{"compound": "Ag₂SnTeO₆", "space_group": "R3, no. 146", "method": "r2SCAN+D3(BJ)-ATM", "electron effective mass m* [m0]": 0.25}
{"compound": "Ca₂LaAlN", "space_group": "P4/mmm, no. 123", "method": "hybrid DFT (HSE06)", "density of states within about 0.2 eV of the Fermi energy [states/eV per atom]": 0.675, "modulus of rigidity (Hill average) [GPa]": 38.03, "isotropic Young's modulus in the Voigt–Reuss–Hill (VRH) scheme [GPa]": 93.56, "single-crystal elastic constant C11 [GPa]": 89.93, "single-crystal elastic constant C12 [GPa]": 22.25, "single-crystal elastic constant C13 [GPa]": 49.88}
{"compound": "CeSH", "space_group": "P63/mmc", "method": "DFT-PBEsol", "density of states within about 0.2 eV of the Fermi energy [states/eV per atom]": 2.014, "spin polarisation of the electronic states near the Fermi level [%]": 88.25, "maximum spin magnetic moment on a single atom [Bohr magnetons]": 0.752}
{"compound": "CaSnTe₂", "space_group": "P4/mmm, no. 123", "method": "DFT-PBEsol", "remark": "doubtful: the cell and its end members may not have kept one structure", "ΔE_mix vs. Fm3̄m SnTe and Fm3̄m CaTe [meV atom⁻¹]": 22.73}